Simulation summary

aqueous half-reaction [RuO2F(OH)2]⁻ + H2O + 2 H⁺ + 2 e⁻ ⇌ [RuF(OH)4(H2O)]⁻ by ωB97M-V/SMD//B3LYP-D4 with 12 explicit outer waters (remark: the method's mean absolute error on like measurements is 0.19 V; a closed shell was kept, though an open one is lower; a structure keeps a stray imaginary mode) => standard electrode potential vs SHE 1.43 V
α-cristobalite SiO₂(101) with 4.9 Q³ silanols/nm², Ge atom (bonded to 4 F, and to O of the surface) of intact adsorbed GeF4, surface concentration Γ = 0.61 nm⁻² by HSE06 ΔSCF on r2SCAN+rVV10 geometries (remark: its lab check passed, but had no case like this; a 3p hole stands in for the 3d one; at best metastable, as a reacted form is lower) => Ge 3d5/2 core ionization energy (relative to the vacuum level of the surface with no adsorbate, calibrated using one experimental peak) 39.52 eV
anatase (titanium(IV) oxide), N in an interstitial position by DFT (r2SCAN) (remark: this charge state isn't settled) => nearest-neighbour N–O distance, charge state +5 1.24 angstrom, nearest-neighbour N–O distance, charge state +3 1.27 angstrom, nearest-neighbour N–O distance, charge state +2 1.37 angstrom
alpha-aluminum(III) oxide in R-3c, rhombohedral, defect pair of a Mg-on-Al substitution and a C-on-O substitution, charge +1, C1 symmetry, local vibrational mode: the only one by HSE06 at r2SCAN's lattice (remark: its lab check passed, but had no case like this; may lie within the host's longitudinal optical band) => harmonic frequency 941 cm^-1
Cl-passivated Ge(111) (one Cl per top-layer Ge), recoil ejection of Cl from the surface, single trajectory, topmost Cl bonded to 1 surface Ge atom and given 3.943 eV of kinetic energy along the outward normal, 1.25 nm² supercell, T = 0 K by r2SCAN molecular dynamics => height of the Cl atom above its initial position at 13.38 fs 0.58 angstrom, height of the Cl atom above its initial position at 25.88 fs 1.02 angstrom, height of the Cl atom above its initial position at 45.57 fs 1.55 angstrom, height of the Cl atom above its initial position at 71.47 fs 2.05 angstrom, height of the Cl atom above its initial position at 102.73 fs 2.54 angstrom
wz-GaN with a cation-site La concentration of 16.7%, (0001) film, +3% biaxial strain, Ga₄₀La₈N₄₈ SQS cell, homogeneous polarization switching via the h-BN-like structure by DFT (r2SCAN) (remark: not checked against measurements) => ΔEsw (switching barrier) 357.7 meV per formula unit, energy of the switched state relative to the initial state, with the dopant sites unchanged 4.8 meV per formula unit, spontaneous polarization Ps (half the switched charge along c) 108.6 μC/cm²
Al(Me-amd)I* → Al(Me-amd)* + I* on the Al/Ni-terminated NiAl(110) surface, Me-amd: N,N'-dimethylacetamidinate by optB88-vdW//rev-vdW-DF2 (remark: the same calculation in rev-vdW-DF2 missed its lab check; the saddle has no imaginary mode on a rigid slab) => Ea from the adsorbed reactant 0.23 eV
baddeleyite-type hafnium(IV) oxide, defect pair of H in an interstitial position and a Sr-on-Hf substitution, overall spin moment 1 μB when the defect charge is 0, 0 μB when it is -1 by HISS + one-dimensional multiphonon theory with HSE06 coupling (remark: one charge is never the lowest (negative U); the host also self-traps holes; near or past the s-wave limit, so it only shows fast capture; such values missed their lab check badly, and real capture can be far faster) => direct multiphonon hole capture cross-section at 300 K, charge state -1 5.5e-14 cm²
R-stacked bilayer WSe₂ halfway between the AbA BcB and AbA CaC stackings, stacking order: bottom → top, anions: uppercase, applied field: D/ε0 out of plane, positive direction: up, geometry: fixed by rev-vdW-DF2 (remark: not checked against measurements) => energy relative to AbA BcB stacking under an applied field of 2 V/nm 15.82 meV per unit cell
zinc monoxide in P6₃mc, hexagonal, hexagonal wurtzite, shear plane (10-10), shear direction [-12-10], cell otherwise free to deform by DFT (r2SCAN) (remark: not checked against measurements) => shear strain (engineering) at peak stress 24.5 %
Si-N acid hydrolysis in SiH(NH₂)₂-NHSiH₃ (cluster model of H-rich nitride or polysilazane, etchant: H₃O⁺, solvent: water), 1 M etchant, 3 more waters treated explicitly, associative channel by LC-ωPBE-D3(BJ)/SMD//B3LYP-D4 (remark: this method missed its lab check) => free energy of the pre-reaction complex with respect to the isolated reactants at 25 °C -15.4 kJ/mol, G(TS1) − G(separated reactants) for Si–O formation at 25 °C -1.1 kJ/mol, ΔG of the first intermediate (adduct) vs. separated reactants at 25 °C -26.6 kJ/mol, Gibbs free energy change from the separated reactants to the second intermediate, an adduct, at 25 °C -0.4 kJ/mol, Gibbs free energy of the third intermediate (adduct) relative to the separated reactants at 25 °C -73.2 kJ/mol, free energy of the fourth transition state (forming the Si–O bond) with respect to the isolated reactants at 25 °C -32.6 kJ/mol
low-density amorphous structure of InGaZnO₄ at 5.53 grams per cubic centimetre, O atom (bonded to 2 In and 2 Zn; 3.40 Å from the defect) at an O vacancy (charge +2; the missing O was bonded to 2 In and 1 Ga; nearest metals In at 2.5 Å, Ga at 3.0 Å, In at 3.0 Å, Zn at 3.1 Å and In at 3.3 Å) by DFT (r2SCAN) (remark: such values missed their lab check; a learned potential made the glass) => C_Q(¹⁷O) 2.30 MHz, quadrupolar asymmetry 0.76
P(CH₃)₃ on the (111) surface of copper by rev-vdW-DF2 (remark: this method missed its lab check on binding energies) => harmonic Gibbs free energy of adsorption at 10 Pa and 200 °C -0.21 eV, harmonic Gibbs free energy of adsorption at 10 Pa and 300 °C 0.03 eV, harmonic Gibbs free energy of adsorption at 10 Pa and 400 °C 0.28 eV
H–I bond scission of HI* to H* + I* over the N/Ti termination of TiN(100) by r2SCAN+rVV10//rev-vdW-DF2 (remark: the same calculation in rev-vdW-DF2 missed its lab check; the saddle is mainly another motion than the bond's breaking) => Ea from the adsorbed reactant 0.02 eV, transition-state energy referenced to the vapor-phase reactant -0.41 eV
freestanding (101)-oriented tetragonal HfO₂ (P42/nmc) thin film with a thickness of 6 cation layers, indices referred to a 3.6 × 3.6 × 5.2 Å cell, clean surfaces, 2 In substituting for Hf and 1 O vacancy per 45 Å² surface cell, dopants in the top cation layer by r2SCAN+rVV10 (remark: this method missed its lab check; includes the doped film's leaving its phase; the doped film is only metastable with the dopants in the middle) => segregation energy from the film's middle (negative if favorable) -1.507 eV per In
W adatom on Si-terminated W5Si3-type W5Si3(101), surface atoms repositioned to the most stable arrangement identified in the cell of the ideal termination by RPBE (remark: not checked against measurements; its lowest form is W on Si's site plus Si adatom; uses lower magnetic states in which it wasn't relaxed) => E_f,eff (300 °C, stoichiometric bulk reference) 0.31 eV